Simulation summary

crystal, symmetry, case, method, remark, result
ZnMgO2, #166, ε_biax = -0.75% in the (0001) plane, PBE, -, lowest optical phonon frequency at Γ (imaginary shown as negative) 152.9 cm⁻¹
In7AlP6As2, Pm, -, MACE-MPA-0+D3(BJ) (machine-learned potential), -, lowest optical phonon frequency at Γ (imaginary shown as negative) 40.75 cm⁻¹
Ge3Si5, #156, -, Tersoff (force field), -, lowest optical phonon frequency at Γ (imaginary shown as negative) 80.85 cm⁻¹
TiNbV2N4, P3m1, -, PET-OMat-S (machine-learned potential), -, lowest optical phonon frequency at Γ (imaginary shown as negative) 127.7 cm⁻¹
ZrSi4C5, #156, -, PET-MAD-S 1.6 (machine-learned potential), -, lowest optical phonon frequency at Γ (imaginary shown as negative) 58.04 cm⁻¹
AlGaPSb, #25, ε_biax = +1% in the (010) plane, PET-OMat-S+D3(BJ) (machine-learned potential), -, lowest optical phonon frequency at Γ (imaginary shown as negative) 73.47 cm⁻¹
Li2MnV3O8, R3m, -, MACE-MPA-0 (machine-learned potential), -, lowest optical phonon frequency at Γ (imaginary shown as negative) -291.4 cm⁻¹
anti-CdI2-type Ag2O, -, ε_biax = +4.5% in the (0001) plane, PBEsol, -, lowest optical phonon frequency at Γ (imaginary shown as negative) 136.4 cm⁻¹
Co4GdMg, #216, -, PET-OMat-S (machine-learned potential), not the ground state, lowest optical phonon frequency at Γ (imaginary shown as negative) 107.1 cm⁻¹
Li2HOI, #62, -, PBE, -, lowest optical phonon frequency at Γ (imaginary shown as negative) 30.37 cm⁻¹; average electronic part of the relative permittivity 2.765; directionally averaged long-wavelength refractive index 1.663
RbLiTe2, P63/mmc, at 1.5 GPa, PBEsol, -, lowest optical phonon frequency at Γ (imaginary shown as negative) -37.01 cm⁻¹
Al2GaInN4, #111, [110]–[001] shear strain: +4.5%, r²SCAN+D3(BJ), -, lowest optical phonon frequency at Γ (imaginary shown as negative) 159.8 cm⁻¹; average electronic part of the relative permittivity 5.199; directionally averaged long-wavelength refractive index 2.280
hexagonal-diamond Ge, -, "ε = +2.4% along [11-20], all other strain components zero", r2SCAN, -, lowest optical phonon frequency at Γ (imaginary shown as negative) 56.28 cm⁻¹
half-Heusler YPdBi, F-43m, -, PBEsol, -, lowest optical phonon frequency at Γ (imaginary shown as negative) 132.5 cm⁻¹
GaAl6As5Sb2, R3m, -, PET-OMat-S (machine-learned potential), -, lowest optical phonon frequency at Γ (imaginary shown as negative) 34.50 cm⁻¹
Al3Ga3NP5, #25, -, PET-OMAD-S (machine-learned potential), -, lowest optical phonon frequency at Γ (imaginary shown as negative) 65.60 cm⁻¹